Simulation summary

PBEsol on HSE06 geometries predicts that a substitutional chlorine dopant in Si-I (defect charge 0, electron spin 1/2, point symmetry ~C1) (remark: may be spin-contaminated) has a net unpaired spin on all chlorine atoms combined of 0.04 electrons and a net unpaired spin on all silicon atoms combined of 0.96 electrons.